TiPt2O6 (Pnnm, #58) by r²SCAN+U → lattice thermal conductivity along a at 300 K by the Boltzmann equation in r2SCAN+U 13.95 W/(m K), lattice thermal conductivity along b at 300 K by the Boltzmann equation in r2SCAN+U 17.01 W/(m K), lattice thermal conductivity along c at 300 K by the Boltzmann equation in r2SCAN+U 41.25 W/(m K), lattice thermal conductivity in its best direction at 300 K by the Boltzmann equation in r2SCAN+U 41.25 W/(m K), free path beyond which half of the heat is carried at 300 K by the Boltzmann equation in r2SCAN+U 72.2 nm, mean lattice thermal conductivity with one isotope of each element at 300 K by the Boltzmann equation in r2SCAN+U 24.24 W/(m K)
CuAl2O4 (I41/amd) by r²SCAN+U (remark: without scattering by spins) → lattice thermal conductivity along a at 300 K by the Boltzmann equation in r2SCAN+U 5.99 W/(m K), lattice thermal conductivity along b at 300 K by the Boltzmann equation in r2SCAN+U 5.99 W/(m K), lattice thermal conductivity along c at 300 K by the Boltzmann equation in r2SCAN+U 6.62 W/(m K), lattice thermal conductivity in its best direction at 300 K by the Boltzmann equation in r2SCAN+U 6.62 W/(m K), mean lattice thermal conductivity with one isotope of each element at 300 K by the Boltzmann equation in r2SCAN+U 6.22 W/(m K)
CuBe4O4F (P3m1) by r²SCAN+U → lattice thermal conductivity along a at 300 K by the Boltzmann equation in r2SCAN+U 83.20 W/(m K), lattice thermal conductivity along b at 300 K by the Boltzmann equation in r2SCAN+U 83.20 W/(m K), lattice thermal conductivity along c at 300 K by the Boltzmann equation in r2SCAN+U 17.07 W/(m K), lattice thermal conductivity in its best direction at 300 K by the Boltzmann equation in r2SCAN+U 83.20 W/(m K), free path beyond which half of the heat is carried at 300 K by the Boltzmann equation in r2SCAN+U 38.5 nm, mean lattice thermal conductivity with one isotope of each element at 300 K by the Boltzmann equation in r2SCAN+U 62.07 W/(m K)
CrZnMg30O32 (P4/mmm, #123) by r²SCAN+U (remark: without scattering by spins) → lattice thermal conductivity along a at 300 K by the Boltzmann equation in r2SCAN+U 24.32 W/(m K), lattice thermal conductivity along b at 300 K by the Boltzmann equation in r2SCAN+U 24.32 W/(m K), lattice thermal conductivity along c at 300 K by the Boltzmann equation in r2SCAN+U 22.69 W/(m K), lattice thermal conductivity in its best direction at 300 K by the Boltzmann equation in r2SCAN+U 24.32 W/(m K), mean lattice thermal conductivity with one isotope of each element at 300 K by the Boltzmann equation in r2SCAN+U 24.68 W/(m K)
HfVO3 (Pna21) by r²SCAN+U (remark: without scattering by spins) → lattice thermal conductivity along a at 300 K by the Boltzmann equation in r2SCAN+U 11.22 W/(m K), lattice thermal conductivity along b at 300 K by the Boltzmann equation in r2SCAN+U 10.94 W/(m K), lattice thermal conductivity along c at 300 K by the Boltzmann equation in r2SCAN+U 9.02 W/(m K), lattice thermal conductivity in its best direction at 300 K by the Boltzmann equation in r2SCAN+U 11.22 W/(m K), mean lattice thermal conductivity with one isotope of each element at 300 K by the Boltzmann equation in r2SCAN+U 10.45 W/(m K)
NpNa4O5 (I4/m, #87) by r²SCAN+U (remark: without scattering by spins) → lattice thermal conductivity along a at 300 K by the Boltzmann equation in r2SCAN+U 5.41 W/(m K), lattice thermal conductivity along b at 300 K by the Boltzmann equation in r2SCAN+U 5.41 W/(m K), lattice thermal conductivity along c at 300 K by the Boltzmann equation in r2SCAN+U 8.09 W/(m K), lattice thermal conductivity in its best direction at 300 K by the Boltzmann equation in r2SCAN+U 8.09 W/(m K), mean lattice thermal conductivity with one isotope of each element at 300 K by the Boltzmann equation in r2SCAN+U 6.31 W/(m K)
PtNiO3 (C2/m, #12) by r²SCAN+U (remark: without scattering by spins) → lattice thermal conductivity along a at 300 K by the Boltzmann equation in r2SCAN+U 12.83 W/(m K), lattice thermal conductivity along b at 300 K by the Boltzmann equation in r2SCAN+U 15.59 W/(m K), lattice thermal conductivity along c at 300 K by the Boltzmann equation in r2SCAN+U 6.98 W/(m K), lattice thermal conductivity in its best direction at 300 K by the Boltzmann equation in r2SCAN+U 15.59 W/(m K), mean lattice thermal conductivity with one isotope of each element at 300 K by the Boltzmann equation in r2SCAN+U 11.45 W/(m K)
MoAlO4 (Cmmm, #65) by r²SCAN+U (remark: without scattering by spins) → lattice thermal conductivity along a at 300 K by the Boltzmann equation in r2SCAN+U 23.21 W/(m K), lattice thermal conductivity along b at 300 K by the Boltzmann equation in r2SCAN+U 18.26 W/(m K), lattice thermal conductivity along c at 300 K by the Boltzmann equation in r2SCAN+U 23.87 W/(m K), lattice thermal conductivity in its best direction at 300 K by the Boltzmann equation in r2SCAN+U 23.87 W/(m K), mean lattice thermal conductivity with one isotope of each element at 300 K by the Boltzmann equation in r2SCAN+U 22.45 W/(m K)
Mn2Ge3O8 (C2/m) by r²SCAN+U (remark: without scattering by spins) → lattice thermal conductivity along a at 300 K by the Boltzmann equation in r2SCAN+U 9.51 W/(m K), lattice thermal conductivity along b at 300 K by the Boltzmann equation in r2SCAN+U 10.85 W/(m K), lattice thermal conductivity along c at 300 K by the Boltzmann equation in r2SCAN+U 13.60 W/(m K), lattice thermal conductivity in its best direction at 300 K by the Boltzmann equation in r2SCAN+U 13.69 W/(m K), mean lattice thermal conductivity with one isotope of each element at 300 K by the Boltzmann equation in r2SCAN+U 11.08 W/(m K)
FeMnYO5 (Pbam, #55) by r²SCAN+U (remark: without scattering by spins) → lattice thermal conductivity along a at 300 K by the Boltzmann equation in r2SCAN+U 7.10 W/(m K), lattice thermal conductivity along b at 300 K by the Boltzmann equation in r2SCAN+U 10.24 W/(m K), lattice thermal conductivity along c at 300 K by the Boltzmann equation in r2SCAN+U 12.42 W/(m K), lattice thermal conductivity in its best direction at 300 K by the Boltzmann equation in r2SCAN+U 12.42 W/(m K), mean lattice thermal conductivity with one isotope of each element at 300 K by the Boltzmann equation in r2SCAN+U 9.96 W/(m K)
CuMoO4-III (P-1) by r²SCAN+U (remark: without scattering by spins) → lattice thermal conductivity along a at 300 K by the Boltzmann equation in r2SCAN+U 5.23 W/(m K), lattice thermal conductivity along b at 300 K by the Boltzmann equation in r2SCAN+U 6.65 W/(m K), lattice thermal conductivity along c at 300 K by the Boltzmann equation in r2SCAN+U 4.70 W/(m K), lattice thermal conductivity in its best direction at 300 K by the Boltzmann equation in r2SCAN+U 8.28 W/(m K), mean lattice thermal conductivity with one isotope of each element at 300 K by the Boltzmann equation in r2SCAN+U 5.87 W/(m K)
NiPbNa2O4 (C2/c, #15) by r²SCAN+U (remark: without scattering by spins) → lattice thermal conductivity along a at 300 K by the Boltzmann equation in r2SCAN+U 3.60 W/(m K), lattice thermal conductivity along b at 300 K by the Boltzmann equation in r2SCAN+U 4.49 W/(m K), lattice thermal conductivity along c at 300 K by the Boltzmann equation in r2SCAN+U 5.55 W/(m K), lattice thermal conductivity in its best direction at 300 K by the Boltzmann equation in r2SCAN+U 5.55 W/(m K), mean lattice thermal conductivity with one isotope of each element at 300 K by the Boltzmann equation in r2SCAN+U 4.49 W/(m K)
Al2MnO4 (Pnma, #62) by r²SCAN+U (remark: without scattering by spins) → lattice thermal conductivity along a at 300 K by the Boltzmann equation in r2SCAN+U 9.75 W/(m K), lattice thermal conductivity along b at 300 K by the Boltzmann equation in r2SCAN+U 4.55 W/(m K), lattice thermal conductivity along c at 300 K by the Boltzmann equation in r2SCAN+U 9.45 W/(m K), lattice thermal conductivity in its best direction at 300 K by the Boltzmann equation in r2SCAN+U 9.75 W/(m K), mean lattice thermal conductivity with one isotope of each element at 300 K by the Boltzmann equation in r2SCAN+U 7.95 W/(m K)
V2Cu5O8 (P2_1/c, #14) by r²SCAN+U (remark: without scattering by spins) → lattice thermal conductivity along a at 300 K by the Boltzmann equation in r2SCAN+U 1.32 W/(m K), lattice thermal conductivity along b at 300 K by the Boltzmann equation in r2SCAN+U 1.78 W/(m K), lattice thermal conductivity along c at 300 K by the Boltzmann equation in r2SCAN+U 1.74 W/(m K), lattice thermal conductivity in its best direction at 300 K by the Boltzmann equation in r2SCAN+U 2.59 W/(m K), mean lattice thermal conductivity with one isotope of each element at 300 K by the Boltzmann equation in r2SCAN+U 1.83 W/(m K)
Ti2NiO5 (Cmcm, #63) by r²SCAN+U (remark: without scattering by spins) → lattice thermal conductivity along a at 300 K by the Boltzmann equation in r2SCAN+U 9.38 W/(m K), lattice thermal conductivity along b at 300 K by the Boltzmann equation in r2SCAN+U 8.64 W/(m K), lattice thermal conductivity along c at 300 K by the Boltzmann equation in r2SCAN+U 8.69 W/(m K), lattice thermal conductivity in its best direction at 300 K by the Boltzmann equation in r2SCAN+U 9.38 W/(m K), mean lattice thermal conductivity with one isotope of each element at 300 K by the Boltzmann equation in r2SCAN+U 8.94 W/(m K)
AgFeV2O7 (P-1) by r²SCAN+U (remark: without scattering by spins) → lattice thermal conductivity along a at 300 K by the Boltzmann equation in r2SCAN+U 1.67 W/(m K), lattice thermal conductivity along b at 300 K by the Boltzmann equation in r2SCAN+U 1.70 W/(m K), lattice thermal conductivity along c at 300 K by the Boltzmann equation in r2SCAN+U 1.68 W/(m K), lattice thermal conductivity in its best direction at 300 K by the Boltzmann equation in r2SCAN+U 1.77 W/(m K), mean lattice thermal conductivity with one isotope of each element at 300 K by the Boltzmann equation in r2SCAN+U 1.70 W/(m K)
V3Cr3Fe2Li4O16 (Cm, #8) by r²SCAN+U (remark: without scattering by spins) → lattice thermal conductivity along a at 300 K by the Boltzmann equation in r2SCAN+U 3.93 W/(m K), lattice thermal conductivity along b at 300 K by the Boltzmann equation in r2SCAN+U 3.90 W/(m K), lattice thermal conductivity along c at 300 K by the Boltzmann equation in r2SCAN+U 2.61 W/(m K), lattice thermal conductivity in its best direction at 300 K by the Boltzmann equation in r2SCAN+U 3.94 W/(m K), mean lattice thermal conductivity with one isotope of each element at 300 K by the Boltzmann equation in r2SCAN+U 3.49 W/(m K)
Mn4Sr7O13 (P2_1/c, #14) by r²SCAN+U (remark: without scattering by spins) → lattice thermal conductivity along a at 300 K by the Boltzmann equation in r2SCAN+U 2.27 W/(m K), lattice thermal conductivity along b at 300 K by the Boltzmann equation in r2SCAN+U 1.79 W/(m K), lattice thermal conductivity along c at 300 K by the Boltzmann equation in r2SCAN+U 2.13 W/(m K), lattice thermal conductivity in its best direction at 300 K by the Boltzmann equation in r2SCAN+U 2.39 W/(m K), mean lattice thermal conductivity with one isotope of each element at 300 K by the Boltzmann equation in r2SCAN+U 2.06 W/(m K)
NaPb2Mn2V3O12 (I-42d) by r²SCAN+U (remark: without scattering by spins) → lattice thermal conductivity along a at 300 K by the Boltzmann equation in r2SCAN+U 1.06 W/(m K), lattice thermal conductivity along b at 300 K by the Boltzmann equation in r2SCAN+U 1.06 W/(m K), lattice thermal conductivity along c at 300 K by the Boltzmann equation in r2SCAN+U 1.05 W/(m K), lattice thermal conductivity in its best direction at 300 K by the Boltzmann equation in r2SCAN+U 1.06 W/(m K), mean lattice thermal conductivity with one isotope of each element at 300 K by the Boltzmann equation in r2SCAN+U 1.05 W/(m K)
W3V2O14 (P2/c, #13) by r²SCAN+U → lattice thermal conductivity along a at 300 K by the Boltzmann equation in r2SCAN+U 3.91 W/(m K), lattice thermal conductivity along b at 300 K by the Boltzmann equation in r2SCAN+U 3.90 W/(m K), lattice thermal conductivity along c at 300 K by the Boltzmann equation in r2SCAN+U 2.93 W/(m K), lattice thermal conductivity in its best direction at 300 K by the Boltzmann equation in r2SCAN+U 4.05 W/(m K), free path beyond which half of the heat is carried at 300 K by the Boltzmann equation in r2SCAN+U 12.3 nm, mean lattice thermal conductivity with one isotope of each element at 300 K by the Boltzmann equation in r2SCAN+U 3.46 W/(m K)
CoBe2CuO4 (R3m, #160) by r²SCAN+U → lattice thermal conductivity along a at 300 K by the Boltzmann equation in r2SCAN+U 125.99 W/(m K), lattice thermal conductivity along b at 300 K by the Boltzmann equation in r2SCAN+U 125.99 W/(m K), lattice thermal conductivity along c at 300 K by the Boltzmann equation in r2SCAN+U 54.69 W/(m K), lattice thermal conductivity in its best direction at 300 K by the Boltzmann equation in r2SCAN+U 125.99 W/(m K), free path beyond which half of the heat is carried at 300 K by the Boltzmann equation in r2SCAN+U 109.2 nm, mean lattice thermal conductivity with one isotope of each element at 300 K by the Boltzmann equation in r2SCAN+U 105.11 W/(m K)
MnPdPt2O6 (Cccm) by r²SCAN+U (remark: without scattering by electrons or spins; metallic, and in good metals electrons carry most of the heat; the lattice part leaves out scattering by electrons, so may be too high) → lattice thermal conductivity along a at 300 K by the Boltzmann equation in r2SCAN+U 15.16 W/(m K), lattice thermal conductivity along b at 300 K by the Boltzmann equation in r2SCAN+U 22.35 W/(m K), lattice thermal conductivity along c at 300 K by the Boltzmann equation in r2SCAN+U 25.87 W/(m K), lattice thermal conductivity in its best direction at 300 K by the Boltzmann equation in r2SCAN+U 25.87 W/(m K), mean lattice thermal conductivity with one isotope of each element at 300 K by the Boltzmann equation in r2SCAN+U 21.46 W/(m K)
WBO3 (P6_322, #182) by r²SCAN+U (remark: without scattering by spins) → lattice thermal conductivity along a at 300 K by the Boltzmann equation in r2SCAN+U 27.15 W/(m K), lattice thermal conductivity along b at 300 K by the Boltzmann equation in r2SCAN+U 27.15 W/(m K), lattice thermal conductivity along c at 300 K by the Boltzmann equation in r2SCAN+U 29.18 W/(m K), lattice thermal conductivity in its best direction at 300 K by the Boltzmann equation in r2SCAN+U 29.18 W/(m K), mean lattice thermal conductivity with one isotope of each element at 300 K by the Boltzmann equation in r2SCAN+U 28.56 W/(m K)
Cu2SrO3 (Cmmm, #65) by r²SCAN+U (remark: without scattering by spins) → lattice thermal conductivity along a at 300 K by the Boltzmann equation in r2SCAN+U 12.71 W/(m K), lattice thermal conductivity along b at 300 K by the Boltzmann equation in r2SCAN+U 8.59 W/(m K), lattice thermal conductivity along c at 300 K by the Boltzmann equation in r2SCAN+U 4.62 W/(m K), lattice thermal conductivity in its best direction at 300 K by the Boltzmann equation in r2SCAN+U 12.71 W/(m K), mean lattice thermal conductivity with one isotope of each element at 300 K by the Boltzmann equation in r2SCAN+U 8.70 W/(m K)
Mo7La7O30 (R-3, #148) by r²SCAN+U (remark: without scattering by spins) → lattice thermal conductivity along a at 300 K by the Boltzmann equation in r2SCAN+U 1.98 W/(m K), lattice thermal conductivity along b at 300 K by the Boltzmann equation in r2SCAN+U 1.98 W/(m K), lattice thermal conductivity along c at 300 K by the Boltzmann equation in r2SCAN+U 2.30 W/(m K), lattice thermal conductivity in its best direction at 300 K by the Boltzmann equation in r2SCAN+U 2.30 W/(m K), mean lattice thermal conductivity with one isotope of each element at 300 K by the Boltzmann equation in r2SCAN+U 2.09 W/(m K)
V4Ta2O9 (P3c1, #158) by r²SCAN+U (remark: without scattering by spins) → lattice thermal conductivity along a at 300 K by the Boltzmann equation in r2SCAN+U 11.97 W/(m K), lattice thermal conductivity along b at 300 K by the Boltzmann equation in r2SCAN+U 11.97 W/(m K), lattice thermal conductivity along c at 300 K by the Boltzmann equation in r2SCAN+U 12.69 W/(m K), lattice thermal conductivity in its best direction at 300 K by the Boltzmann equation in r2SCAN+U 12.69 W/(m K), mean lattice thermal conductivity with one isotope of each element at 300 K by the Boltzmann equation in r2SCAN+U 12.25 W/(m K)